First-principles data

methylated amorphous SiO2 (a model of SiOCH), with 2.8 Si-CH3 and 1.4 OH per nm², reaction [C8H17O3P]H* + Ru(EtCp)2 → [C8H17O3P]Ru(EtCp)* + EtCpH (Ru(EtCp)2 = bis(ethylcyclopentadienyl)ruthenium) at a full inhibitor layer of octylphosphonic acid (bound by OctPO3H2 + OH* → PC8H18O3* + H2O; 0.7 per nm²), 1.45 nm² cell by r²SCAN+rVV10 (remark: an unconfirmed saddle; one patch of a glass that a learned potential made; the slab may have a lower form) -> TS bond length of the reacting H–C pair 1.45 Å, TS bond length of the reacting Ru–O pair 2.22 Å, TS bond length of the reacting O–H pair 1.18 Å, transition-state Ru···C separation, minimum of 5 reacting pairs 2.10 Å, longest reacting Ru–C distance at the TS (of 5) 3.05 Å